DFT results

With r²SCAN, we obtain for tetragonal AlZn₄Pd₅ (110) (space group P4/mmm) (thickness t = 6.6 Å) a ⟨dNN⟩ of 2.575 angstrom, a height difference between the highest and lowest nuclei in the film of 4.481 angstrom and a minimum interatomic distance of 2.518 angstrom.

With PBEsol, we obtain for a (010) film of W2MoVO8 (about 10 Å thick (on the ordered crystal's own axes), with Se for the outermost O) (remark: doubtful) a ⟨dNN⟩ of 2.009 angstrom, a thickness excluding van der Waals radii of 11.34 angstrom and a shortest interatomic distance between a substituted site and the remainder of the film of 2.519 angstrom.

With HSE06+D3, we obtain for an atomically thin sheet of orthorhombic ZnSn₂O₃ (space group Pmmn) (2 ML) a ⟨dNN⟩ of 2.052 angstrom, a thickness excluding van der Waals radii of 7.480 angstrom and an average interlayer spacing of 5.032 angstrom.

With r²SCAN, we obtain for monoclinic Ni₂CoSi₆ (100) (space group C2/m) (thickness t = 7.6 Å) a ⟨dNN⟩ of 2.300 angstrom, a height difference between the highest and lowest nuclei in the film of 5.782 angstrom and a minimum interatomic distance of 2.254 angstrom.

Calculations on orthorhombic ordered Mg₀.₄Cd₀.₄Zn₀.₂S (100) (space group Imm2) (thickness t = 6.0 Å) with HSE06 yield a ⟨dNN⟩ of 2.398 angstrom, a height difference between the highest and lowest nuclei in the film of 4.348 angstrom and a minimum interatomic distance of 2.305 angstrom.

With r²SCAN, we obtain for the (010) surface of In2GaSb3 (space group Imm2) (20.3 Å film) a ⟨dNN⟩ of 2.727 angstrom, a height difference between the highest and lowest nuclei in the film of 18.54 angstrom and a minimum interatomic distance of 2.658 angstrom.

With r²SCAN, we obtain for hexagonal InTi₂N (101̄0) (space group P6₃/mmc) (thickness t = 10.6 Å) a ⟨dNN⟩ of 2.273 angstrom, a height difference between the highest and lowest nuclei in the film of 10.27 angstrom and a minimum interatomic distance of 1.995 angstrom.

With PBEsol, we obtain for tetragonal GaCoGe (100) (space group P4/nmm) (thickness t = 5.9 Å) a ⟨dNN⟩ of 2.379 angstrom, a height difference between the highest and lowest nuclei in the film of 4.327 angstrom and a minimum interatomic distance of 2.313 angstrom.

Calculations on a (101̄1) surface slab of Rh₂Cr₂C (~9 Å thick, indexed on the ordered crystal's axes, outermost Cr replaced by Fe) with PBEsol yield a ⟨dNN⟩ of 2.165 angstrom, a thickness excluding van der Waals radii of 8.413 angstrom and a shortest interatomic distance between a substituted site and the remainder of the film of 1.879 angstrom.

With PBEsol, we obtain for a (100) surface slab of Rb₂PBr₅ (~12 Å thick, indexed on the ordered crystal's axes, outermost Br replaced by Cl) a ⟨dNN⟩ of 2.676 angstrom, a thickness excluding van der Waals radii of 10.96 angstrom and a shortest interatomic distance between a substituted site and the remainder of the film of 2.243 angstrom.

Calculations on the (010) surface of TiAl2 (space group Pmmn) (3.7 Å film) with r²SCAN yield a ⟨dNN⟩ of 2.665 angstrom, a height difference between the highest and lowest nuclei in the film of 2.185 angstrom and a minimum interatomic distance of 2.636 angstrom.

With PBEsol, we obtain for rhombohedral Ni₂Co₃ (101̄1) (space group R3̄m) (thickness t = 8.5 Å) a ⟨dNN⟩ of 2.387 angstrom, a height difference between the highest and lowest nuclei in the film of 7.807 angstrom and a minimum interatomic distance of 2.352 angstrom.